DFT results

Task: estimate the r²SCAN+U result for CuMg9O10 in C2/m, no. 12.
Answer: largest local moment 0.72 Bohr magnetons, saturation magnetisation μ_0M_s 0.00 T and FM stabilisation energy against the most favourable competing order -1 meV per magnetic atom

Task: estimate the DFT (r2SCAN) result for MnPtO4 in P2/m, no. 10.
Answer: largest local moment 2.46 Bohr magnetons, saturation magnetisation μ_0M_s 0.00 T and FM stabilisation energy against the most favourable competing order -19 meV per magnetic atom

Q: What does DFT (r2SCAN) give for SrYNiO4 in I4mm?
A: The largest local moment is 0.97 Bohr magnetons, the saturation magnetisation μ_0M_s is 0.00 T, the absolute value of the spin polarization at EF is 0.00 % and the FM stabilisation energy against the most favourable competing order is -4.5 meV per magnetic atom.

Q: What does DFT (r2SCAN) give for ErCoSb in F-43m (remark: 4f moments left out)?
A: The largest local moment is 1.23 Bohr magnetons, the saturation magnetisation μ_0M_s is 0.00 T, the absolute value of the spin polarization at EF is 0.00 % and the FM stabilisation energy against the most favourable competing order is -11 meV per magnetic atom.

Task: estimate the r²SCAN+U result for MgMnAl2O6 in R3, no. 146 (remark: the magnetic order is undecided).
Answer: largest local moment 2.65 Bohr magnetons, saturation magnetisation μ_0M_s 0.39 T and FM stabilisation energy against the most favourable competing order 0.0 meV per magnetic atom

Task: estimate the r²SCAN+U result for Mg6CoO8 in Fm-3m, no. 225.
Answer: largest local moment 1.05 Bohr magnetons, saturation magnetisation μ_0M_s 0.00 T and FM stabilisation energy against the most favourable competing order -1 meV per magnetic atom

Q: What does DFT (r2SCAN) give for CrNi in P4/mmm, no. 123?
A: The largest local moment is 2.60 Bohr magnetons, the saturation magnetisation μ_0M_s is 0.09 T and the absolute value of the spin polarization at EF is 9 %.

Task: estimate the r²SCAN+U result for Sr3Ni2O6 in R-3c (remark: the magnetic order is undecided).
Answer: largest local moment 1.69 Bohr magnetons, saturation magnetisation μ_0M_s 0.17 T and FM stabilisation energy against the most favourable competing order 0.0 meV per magnetic atom

Task: estimate the DFT (r2SCAN) result for KUS3 in P6_3/mmc, no. 194.
Answer: largest local moment 1.19 Bohr magnetons, saturation magnetisation μ_0M_s 0.00 T and FM stabilisation energy against the most favourable competing order -20 meV per magnetic atom

Q: What does r²SCAN+U give for Sr6PbFe4O10Br4Cl2 in P-4m2, no. 115?
A: The largest local moment is 3.77 Bohr magnetons, the saturation magnetisation μ_0M_s is 0.00 T and the FM stabilisation energy against the most favourable competing order is -295 meV per magnetic atom.

Q: What does DFT (r2SCAN) give for KNaGdScS4 in P2/m, no. 10 (remark: the magnetic order is undecided)?
A: The largest local moment is 6.96 Bohr magnetons, the saturation magnetisation μ_0M_s is 0.44 T and the FM stabilisation energy against the most favourable competing order is -1 meV per magnetic atom.

Task: estimate the DFT (r2SCAN) result for EuTa2WS6 in Amm2, no. 38 (remark: the magnetic order is undecided).
Answer: largest local moment 6.80 Bohr magnetons and FM stabilisation energy against the most favourable competing order 0.0 meV per magnetic atom

Task: estimate the DFT (r2SCAN) result for Pa2Fe3Co in Cm, no. 8 (remark: the magnetic order is undecided).
Answer: largest local moment 2.62 Bohr magnetons, saturation magnetisation μ_0M_s 0.00 T, absolute value of the spin polarization at EF 0.00 % and FM stabilisation energy against the most favourable competing order -4 meV per magnetic atom

Task: estimate the r²SCAN+U result for Ni4O3(O2) in R-3m.
Answer: largest local moment 1.66 Bohr magnetons, saturation magnetisation μ_0M_s 0.00 T and FM stabilisation energy against the most favourable competing order -85.3 meV per magnetic atom

Q: What does DFT (r2SCAN) give for TiMo2Ga in P42/mmc (remark: the magnetic order is undecided)?
A: The largest local moment is 0.23 Bohr magnetons, the saturation magnetisation μ_0M_s is 0.00 T, the absolute value of the spin polarization at EF is 0.00 % and the FM stabilisation energy against the most favourable competing order is -3.2 meV per magnetic atom.

Q: What does DFT (r2SCAN) give for Li7CN2 in P4/mmm, no. 123 (remark: the magnetic order is undecided)?
A: The largest local moment is 0.02 Bohr magnetons, the saturation magnetisation μ_0M_s is 0.05 T and the absolute value of the spin polarization at EF is 31 %.

Q: What does DFT (r2SCAN) give for CoGa2 in P4/mmm (remark: the magnetic order is undecided)?
A: The largest local moment is 0.13 Bohr magnetons, the saturation magnetisation μ_0M_s is 0.04 T, the absolute value of the spin polarization at EF is 5 % and the FM stabilisation energy against the most favourable competing order is 1 meV per magnetic atom.

Q: What does r²SCAN+U give for MgFeV4O12 in C2/c (remark: the magnetic order is undecided)?
A: The largest local moment is 3.37 Bohr magnetons, the saturation magnetisation μ_0M_s is 0.00 T and the FM stabilisation energy against the most favourable competing order is 0.0 meV per magnetic atom.

Q: What does DFT (r2SCAN) give for ErFeC in P4_2/mmc, no. 131 (remark: 4f moments left out)?
A: The largest local moment is 1.98 Bohr magnetons, the saturation magnetisation μ_0M_s is 0.00 T, the absolute value of the spin polarization at EF is 0.00 % and the FM stabilisation energy against the most favourable competing order is -199 meV per magnetic atom.

Task: estimate the DFT (r2SCAN) result for Cs7B12H12 in Pm-3, no. 200 (remark: the magnetic order is undecided).
Answer: largest local moment 0.02 Bohr magnetons, saturation magnetisation μ_0M_s 0.02 T and absolute value of the spin polarization at EF 59 %

Task: estimate the r²SCAN+U result for PbCoGeO4 in P2_1, no. 4 (remark: the magnetic order is undecided).
Answer: largest local moment 2.52 Bohr magnetons, saturation magnetisation μ_0M_s 0.00 T and FM stabilisation energy against the most favourable competing order -2 meV per magnetic atom

Task: estimate the r²SCAN+U result for Mn3TiO8 in P-1, no. 2 (remark: the magnetic order is undecided).
Answer: largest local moment 2.65 Bohr magnetons, saturation magnetisation μ_0M_s 0.67 T and FM stabilisation energy against the most favourable competing order -6 meV per magnetic atom

Task: estimate the DFT (r2SCAN) result for LiCa2NiH6 in Fm-3m, no. 225.
Answer: largest local moment 0.51 Bohr magnetons, saturation magnetisation μ_0M_s 0.00 T, absolute value of the spin polarization at EF 0.00 % and FM stabilisation energy against the most favourable competing order -25.3 meV per magnetic atom

Task: estimate the DFT (r2SCAN) result for MnCu2 in I4/mmm, no. 139.
Answer: largest local moment 3.81 Bohr magnetons, saturation magnetisation μ_0M_s 1.23 T, absolute value of the spin polarization at EF 16 % and FM stabilisation energy against the most favourable competing order 121 meV per magnetic atom